PET-OMat-S+D3(BJ) (machine-learned potential) predicts that LiGeP (space group P3m1) (remark: without LO-TO splitting) has a highest zone-center phonon of 364 cm-1.
r²SCAN predicts that orthorhombic dicobalt carbide (space group #58) (+1.2% axial strain in the [100] direction) (remark: without LO-TO splitting) has a highest zone-center phonon of 687 cm-1.
GGA-PBEsol predicts that orthorhombic MoScN3 (space group #63) (remark: without LO-TO splitting) has a highest zone-center phonon of 911 cm-1.
optPBE-vdW predicts that cubic Al2Pd (space group #225) (under biaxial strain of +1.2% in the (001) plane) (remark: without LO-TO splitting) has a highest zone-center phonon of 275 cm-1.
r²SCAN gives orthorhombic GaTiSi (space group #63) (under biaxial strain of +2.4% in the (001) plane) (remark: without LO-TO splitting) a highest zone-center phonon of 400 cm-1.
r²SCAN gives orthorhombic PdKRbBr4 (space group #47) (remark: without LO-TO splitting) a highest zone-center phonon of 245 cm-1.
MACE-MPA-0 (machine-learned potential) gives hexagonal ZnSrSi (space group #194) (constrained to the BaZnSi lattice) (remark: without LO-TO splitting) a highest zone-center phonon of 212 cm-1.
r²SCAN predicts that cubic TaScBa2O6 (space group #225) (constrained to the Ba2FeTaO6 lattice) (remark: without LO-TO splitting) has a highest zone-center phonon of 862 cm-1.
r²SCAN gives V2GaC (space group P63/mmc) (remark: without LO-TO splitting) a highest zone-center phonon of 700 cm-1.
HSE gives rhombohedral BiTlLi2Br6 (space group #148) (remark: without LO-TO splitting) a highest zone-center phonon of 234 cm-1.
HSE predicts that cubic NiWTi2 (space group #225) (+0.5% axial strain in the [001] direction) (remark: without LO-TO splitting) has a highest zone-center phonon of 283 cm-1.
r²SCAN gives rhombohedral molybdenum triboride (space group #166) (remark: without LO-TO splitting) a highest zone-center phonon of 964 cm-1.
PET-OMat-S (machine-learned potential) gives δ′-Ti2N (space group I41/amd) (remark: without LO-TO splitting) a highest zone-center phonon of 615 cm-1.
r²SCAN predicts that rhombohedral magnesium fluosilicate (space group #148) (remark: without LO-TO splitting) has a highest zone-center phonon of 728 cm-1.
PET-OMAD-S (machine-learned potential) gives trigonal Zn2CdSe3 (space group #156) (under 4.5 GPa) (remark: without LO-TO splitting) a highest zone-center phonon of 249 cm-1.
HSE gives La3AuGa2 (space group P4/mmm) (-0.75% biaxial strain in the (001) plane) (remark: without LO-TO splitting) a highest zone-center phonon of 129 cm-1.